Computed values

compound  space group  case  theory  remark  result
hydroxylated monoclinic HfO2(-111), with 2.3 terminal OH and 2.3 bridging OH per nm²  -  Zr atom (in C4H13N2OZr; bonded to O and 2 N, and to 2 O of the surface) of the adsorbed product of the step O-Zr(NMe2)3* + H2O → O-Zr(NMe2)2(OH)* + HNMe2 (earlier: Zr(NMe2)4 binds at O-H and loses NMe2 as HNMe2), coverage 0.76 per nm²  HSE06 ΔSCF on r²SCAN+rVV10 geometries  not checked against measurements; the product may have lower forms; less sure for a transition metal in a compound  core-level Zr 3d5/2 binding-energy shift (relative to Zr bonded to 4 N in gaseous Zr(NMe2)4) 0.98 eV
Pca2₁ ZrO2 with 6.25% Ho on cation sites, compensated by vacancies on 1.56% of O sites  -  zero external stress, single Zr30Ho2O63 SQS cell, concerted ferroelectric switching via tetragonal geometry  r²SCAN+rVV10  not checked against measurements  switching barrier 31.0 meV per formula unit; energy of the reversed state relative to the start, with the dopants left in place 13.9 meV per formula unit; spontaneous polarization (half the charge switched along c) 48.2 μC/cm²
amorphous gallium-zinc oxide (2:1 Ga:Zn)  -  O atom (bonded to 1 Ga and 2 Zn; 2.81 Å from the defect) at interstitial H (charge -1; as H on metal; nearest metals Ga at 1.6 Å, Zn at 1.8 Å, Zn at 3.0 Å, Ga at 3.4 Å and Ga at 3.4 Å)  HSE06 on r²SCAN geometries  such values missed their lab check; a learned potential made the glass; usually not the lowest form at this charge  quadrupole coupling C_Q of ¹⁷O 5.66 MHz
amorphous indium-zinc oxide (1:3 In:Zn)  -  In atom (bonded to 5 O; 3.95 Å from the defect) at interstitial H (charge -1; as H on metal; nearest metals Zn at 1.7 Å, In at 1.9 Å, Zn at 2.2 Å, In at 2.5 Å and Zn at 2.9 Å)  HSE06 on r²SCAN geometries  such values missed their lab check, which had only other elements; a learned potential made the glass; usually not the lowest form at this charge  quadrupole coupling C_Q of ¹¹⁵In 186 MHz
hafnium zirconate (HfZrO4)  Pc, monoclinic  point defect Cr(Hf), net spin moment: 2 μB for charge 0, 3 μB for charge -1  r2SCAN meta-GGA  such values missed their lab check  relaxation energy (charge 0, from the geometry of charge -1) 1.00 eV; Huang Rhys factor (charge 0, from the geometry of charge -1) 22; effective phonon energy (charge 0, along the 0/-1 configuration coordinate) 38 meV; relaxation energy (charge -1, from the geometry of charge 0) 1.18 eV; Huang Rhys factor (charge -1, from the geometry of charge 0) 29; effective phonon energy (charge -1, along the 0/-1 configuration coordinate) 36 meV
dissociation of adsorbed SiH2Cl2 into adsorbed SiH2Cl and Cl on the Si-terminated C54-TiSi2(111) surface precovered with 1.7 C6H6/nm²  -  simulation cell of 1.82 nm² in the surface plane  rev-vdW-DF2  this method missed its lab check on clean surfaces' barriers; the saddle has no imaginary mode on a rigid slab  reverse activation barrier from the separately adsorbed products 0.57 eV; energy of the transition state relative to the gas-phase reactant -0.49 eV
reaction HI* → H* + I* on Ru(0001) precovered with 1.3 hfac per nm²  -  1.59 nm² cell, hfac: hexafluoroacetylacetonate  optB88-vdW//rev-vdW-DF2  the same calculation in rev-vdW-DF2 missed its lab check on clean surfaces' barriers; the clean surface's value is doubtful; the saddle is mainly another motion than the bond's breaking; the clean surface's cell may differ in width  energy of the transition state less that on the clean surface, both relative to the gas -0.16 eV
amorphous multicomponent oxide with In, Ga and Zn cations in a mole ratio of 1:4:1  -  O atom (neighbours Ga at 1.79 Å (which has 4 O), Ga at 1.88 Å (5 O), Ga at 2.21 Å (5 O); 3.57 Å from the defect) at an O vacancy (charge +2; the missing O was bonded to 1 In, 2 Ga and 1 Zn; nearest metals In at 2.4 Å, Ga at 2.5 Å, Zn at 2.7 Å, Ga at 2.8 Å and Zn at 3.2 Å)  LAK on r²SCAN geometries  such values missed their lab check; a learned potential made the glass; includes a lasting rearrangement of the glass  quadrupole coupling C_Q of ¹⁷O -3.32 MHz; field-gradient asymmetry η 0.82
dissociation of adsorbed Al(N(CH3)2)2(Cp) into Al(N(CH3)2)(Cp) and N(CH3)2, both adsorbed, on Al-terminated RuAl(100)  -  -  harmonic transition-state theory on optB88-vdW//rev-vdW-DF2  the same calculation in rev-vdW-DF2 missed its lab check on barriers; an adsorbate's ring lies on the surface, and has nearly left its metal  log10 of the forward rate constant in s⁻¹ (200 °C) 5.2; log10 of the forward rate constant in s⁻¹ (300 °C) 6.6; log10 of the forward rate constant in s⁻¹ (400 °C) 7.7
hafnium diboride (HfB2)  P6/mmm, hexagonal  silver interstitial migration  r2SCAN meta-GGA  -  Bader charge of Ag (at the transition state) -0.55 e; magnetic moment of Ag (at the transition state) 0 μB; relaxation volume (at the transition state) 27.7 Å³; shortest Ag-B distance (at the transition state) 1.91 Å; shortest Ag-Hf distance (at the transition state) 2.22 Å
bare β-Si3N4 (0001) surface  -  N atom (in C6H18N3Ti; bonded to 2 C and Ti, and to Si of the surface; one of 2 alike) of reacted Ti(NMe2)4 (split into C6H18N3Ti (on N and Si) and C2H6N (on Si)), surface concentration Γ = 0.67 nm⁻²  r²SCAN ΔSCF on r²SCAN+rVV10 geometries  not checked against measurements; the surface is metastable, as it has a lower form; other products may be lower  core-level N 1s binding-energy shift (relative to N bonded to 2 C and Ti in gaseous Ti(NMe2)4) 1.63 eV; initial-state part of the N 1s shift (relative to N bonded to 2 C and Ti in gaseous Ti(NMe2)4) 2.55 eV; final-state (screening) part of the N 1s shift (relative to N bonded to 2 C and Ti in gaseous Ti(NMe2)4) -0.92 eV
cubic Y2O3  Ia-3  Ge on Y's site next to interstitial H, charge +1, spin 1/2, on the Y site with 6 O at a mean 2.28 Å, about C1 symmetry, nucleus: Y with 6 O at 2.22 to 2.33 Å, 3.71 Å from the atom with the most spin  HSE06 hybrid DFT  this charge is never the stable one; the isotropic part lacks core polarization  isotropic ⁸⁹Y hyperfine coupling a -7.47 MHz; axial ⁸⁹Y hyperfine coupling b (A∥ = a + 2b) -0.74 MHz
monoclinic gallia  -  nearest-neighbor Mg(Ga)–N(O) pair, charge +3, spin 1/2, on the O site with 3 Ga at a mean 1.91 Å and the Ga site with 6 O at a mean 2.00 Å, about C1 symmetry, nucleus: N with 2 O at 1.34 Å and 1 Ga at 2.17 Å, part of the defect and with the most spin  HSE06 hybrid DFT  -  principal ¹⁴N hyperfine value (smallest in size) 6.64 MHz; principal ¹⁴N hyperfine value (middle in size) 7.39 MHz; principal ¹⁴N hyperfine value (largest in size) 122 MHz; core-polarization part of the isotropic ¹⁴N hyperfine coupling -38.1 MHz
the reaction C2* → 2 C* on Rh(100)  -  -  harmonic transition-state theory on rev-vdW-DF2  this method missed its lab check on barriers  log10 of the forward rate constant in s⁻¹ (200 °C) 4.3; log10 of the forward rate constant in s⁻¹ (300 °C) 5.7; log10 of the forward rate constant in s⁻¹ (400 °C) 6.7; log10 of the backward rate constant in s⁻¹ (300 °C, per site at unit coverages) -10.6
monoclinic zirconium oxide  -  vanadium on the zirconium site, net spin moment: 1 μB for charge +2, 0 μB for charge +1  r2SCAN meta-GGA  the same atoms are lower as another defect; one charge would lose its carrier to a band; from an extrapolated curve; such values missed their lab check  relaxation energy (charge +2, from the geometry of charge +1) 0.86 eV; Huang Rhys factor (charge +2, from the geometry of charge +1) 23
parallel bilayer of Bi2Te3 sliding from AbCaB CaBcA to AbCaB AbCaB stacking  -  bottom-up stacking notation, uppercase anions  DFT-LDA  not checked against measurements  lattice constant (fixed at the lone layer's) 4.310 Å; sliding barrier (out of AbCaB CaBcA stacking) 90.86 meV per unit cell; sliding barrier per area (out of AbCaB CaBcA stacking) 5.649 meV/Å²; sliding barrier (out of AbCaB AbCaB stacking) 12.70 meV per unit cell; peak interlayer shear stress (out of AbCaB CaBcA stacking) 1018 MPa
amorphous Na2Si2O5 with one added Rh atom  -  charge -1, Fermi level at the gap centre, ⟨lowest-energy site⟩ averaged over the simulation cells  r²SCAN+rVV10 on r²SCAN geometries  not checked against measurements; a learned potential made the glass  solution energy (against bulk Rh) 3.92 eV; solution energy (against a free Rh atom) -1.87 eV
Ca2Pt2Cd  Immm, orthorhombic  (101) single crystal, transport along [11-1], fully diffuse surface scattering (p = 0)  r²SCAN + a Boltzmann size-effect model  not checked against measurements; its bulk resistivity comes from a calculation that missed its lab check  thin-film resistivity at 295 K (5 nm thick) 31.3 μΩ cm; thin-film resistivity at 295 K (10 nm thick) 22.0 μΩ cm; thin-film resistivity at 295 K (20 nm thick) 16.9 μΩ cm
V_O near the m-HfO2(001)/a-SiO2 interface  -  2.2 Å into the amorphous SiO2 from interface 1, total charge 0, reaction: among the atoms of Si-Si + HCl, a step that breaks Si-Si and Cl-H and forms Hf-Cl, Hf-O, Si-Cl, Si-O and Si-H  RPBE + transition-state theory with a kT/h prefactor  one path at one site in one model; a more direct path may be much lower; HSE06 and r2SCAN have different tops; r2SCAN's zero-point terms may not suit the hybrids; not checked against measurements  log10 of the zero-point-corrected forward rate per second (at 125 °C) -8.0; log10 of the zero-point-corrected forward rate per second (at 400 °C) 0.8; log10 of the zero-point-corrected reverse rate per second (at 125 °C) -22.3; log10 of the zero-point-corrected reverse rate per second (at 400 °C) -7.7
SiO2/Si(001) stack (structure 2)  -  added Cl atom (bonded to 1 Si at 2.04 Å; 0.5 Å into the amorphous SiO2 from the interface) at a regular Si-Si bond with added Cl (charge 0; spin moment 1 μB; 1.0 Å into the Si from the interface) in a stack  PBEsol ΔSCF on HSE06 geometries  atoms' shifts narrowly missed their lab check; one small model of the interface; the mean of any spin-split line; the named bond stays whole, and another breaks  core-level Cl 2p3/2 binding energy (from the valence band maximum of Si, calibrated to one measured line) 199.13 eV
second transition state in the aqueous cleavage of the Si-O bond of Si(CH2CH2CF3)(OH)2-OSiH3 (a cluster model of a low-k film or a silane's monolayer) by HF with H3O⁺  -  3 further explicit waters, etchant at 1 mol/L, its parts already together, associative path; at this point: H transfer  ωB97M-V/SMD//B3LYP-D4  -  Si-O Wiberg bond order (bond to the leaving group) 0.45; intrinsic atomic orbital charge on the central Si 1.84 e; intrinsic atomic orbital charge on the leaving O -0.93 e
crystalline SiGe (F-43m) containing 6.25 Be_Si impurities per hundred Si sites (1.5×10²¹ cm⁻³)  -  non-SOC calculation, ordered alloy host at its undoped r2SCAN lattice constants, periodic neutral impurity array  TASK on r²SCAN geometries  not checked against measurements  band velocity relative to the undoped band's (corrected for the array's band folding, at the Fermi surface) 0.99; spectral weight kept by the unfolded band (at the Fermi surface) 80 %; share of the band on Be (at the Fermi surface) 3.1 %; share of the band on the replaced atom before doping (at the Fermi surface) 2.5 %
TiSi2O6 in the amorphous state  -  one NO molecule  transition-state theory on r²SCAN+rVV10  not checked against measurements; a learned potential made the glass; the search can miss sites where the gas takes an electron or reacts; may hold only below about 10^5 Pa; uncertain by an order of magnitude or more; a real film may be far more permeable; in some cells the top is approximate, as no saddle converged  log10 of the permeability in mol/(m s Pa) (dilute gas, 25 °C, median over 5 cells) -28.1
bilayer of GaSe-type GaInS2 (S-In-Ga-S from the bottom) on SnS2 in AbC CaaC stacking  -  atomic planes listed from the bottom, A/B/C for anions, layers strained to share one in-plane unit cell  rev-vdW-DF2  not checked against measurements  energy relative to AbC AbbA stacking 74.69 meV per unit cell; interlayer spacing between the facing atomic planes 3.662 Å; electrostatic potential step (vacuum above minus below) 349.6 mV
Ge(111), with one H on each top Ge atom  -  etch step Br2(g) → Br (on a further Ge and a further Ge) + Br (on a further H), with the surface's Ge-Ge and Ge-H parted, which frees HBr (the first reaction of Br2 near the Ge-Ge back bond of (*Ge)GeBr3; once the site has reacted with 2 HBr), 1.25 nm² cell  r²SCAN+rVV10  the saddle may be that of another motion  Br-Br distance at the transition state (a bond that the reaction breaks) 2.62 Å; lower bound on the transition state's imaginary frequency 20 cm-1
cubic TaN(100), bare before modification, with each of 5.2 N per nm² replaced by 2 O  -  lateral cell area of 0.77 nm²  r²SCAN+rVV10  a rebuilt layer, which a real surface needn't reach; from a provisional projection; the slab may be too thin; the starting surface has a lower form  mean ICOHP of the intact back bonds to N before the modification (surface Ta bonded to 2 O of the added atoms) -3.92 eV; mean ICOHP of the intact back bonds to N after the modification (surface Ta bonded to 2 O of the added atoms) -4.68 eV
Ge4SeS3  P-1, triclinic  point defect Hf(Ge), atomically ordered alloy, substitution at the 2i Wyckoff site, 3 neighbouring S atoms, average site–S distance 2.44 Å  DD-RSH-CAM  -  distance from the Hf atom to its nearest neighbour, S (charge +2) 2.53 Å; displacement of the Hf atom from the lattice site (charge +2) 0.40 Å; distance from the Hf atom to its nearest neighbour, S (charge +1) 2.55 Å; displacement of the Hf atom from the lattice site (charge +1) 0.40 Å; distance from the Hf atom to its nearest neighbour, S (charge 0) 2.49 Å; displacement of the Hf atom from the lattice site (charge 0) 0.43 Å
amorphous In-Ga-Zn oxide (In:Ga:Zn = 3:1:1)  -  O atom (of those within 4 Å) whose 1s level changes most at an O vacancy holding two H (charge 0)  r2SCAN meta-GGA  such values missed their lab check; a learned potential made the glass; some sites aren't minima in HSE06; some sites include a lasting rearrangement of the glass  size of the quadrupole coupling C_Q of ¹⁷O (mean over 8 sites) 3.66 MHz; size of the quadrupole coupling C_Q of ¹⁷O (lowest of 8 sites) 2.25 MHz; size of the quadrupole coupling C_Q of ¹⁷O (highest of 8 sites) 5.72 MHz; scatter (1σ) of the size of the quadrupole coupling C_Q of ¹⁷O (over 8 sites) 1.22 MHz
the reaction CO* → C* + O* on Si-terminated NbSi2(10-12) precovered with 11.7 O per nm²  -  1.53 nm² cell  RPBE//rev-vdW-DF2  the surface itself rearranges; the layer has a lower arrangement that the search missed; may include a further rebuilding of the surface  reverse activation barrier from the separately adsorbed products 1.28 eV
amorphous indium-zinc oxide (1:5 In:Zn)  -  O atom (bonded to 1 In and 3 Zn; 3.71 Å from the defect) at an O vacancy holding two H (charge +2; as one H on metal and a hydroxyl; the missing O was bonded to 4 Zn; nearest metals Zn at 1.9 Å, Zn at 2.0 Å, Zn at 2.2 Å, Zn at 2.4 Å and Zn at 2.7 Å)  r2SCAN meta-GGA  such values missed their lab check; a learned potential made the glass  quadrupole coupling C_Q of ¹⁷O 2.59 MHz; field-gradient asymmetry η 0.65
NH2/H-terminated AlN(10-10) (one NH2 per surface Al, one H per surface N)  -  reaction NH2* + H2O2 → OOH* + NH3 (surface group's replacement), periodic cell with a 0.93 nm² cross section  r²SCAN+rVV10  other bonds change too  zero-point correction to the activation barrier (from the adsorbed state) 0.04 eV; zero-point correction to the transition-state energy (relative to the separated reactants) 0.11 eV; zero-point correction to the reaction energy (from the separated reactants to the separated products) -0.01 eV
clean TiN(100) surface  -  C atom (in CH3; bonded to 3 H, and to Ti of the surface) of the adsorbed product of the step GaMe3 → GaMe2* + Me*, surface concentration Γ = 0.86 nm⁻²  r²SCAN+rVV10  the program warned about the relaxation's electronic state; the product may have lower forms  bond length C-H 1.10 Å; bond length C-Ti (to the surface) 2.15 Å; height above the adsorbate-free surface's top heavy atom 2.3 Å